cubic PtBi2, (001) surface plane, 13.4 Å film / optB86b-vdW / density of states within about 0.2 eV of the Fermi level 0.395 states/eV per atom
ordered MoSe0.5Te1.5 [Pm], free-standing 2D crystal, 2 layers / LDA / density of states within about 0.2 eV of the Fermi level 0.341 states/eV per atom
K [Im-3m], (110) surface plane, 3.7 Å film / LDA / density of states within about 0.2 eV of the Fermi level 0.740 states/eV per atom
MnP-type CrP [Pnma], (001) surface plane, 11.9 Å film / r²SCAN / density of states within about 0.2 eV of the Fermi level 0.514 states/eV per atom / spin polarisation near the Fermi level 16.52 % / largest spin moment on one atom 2.519 μB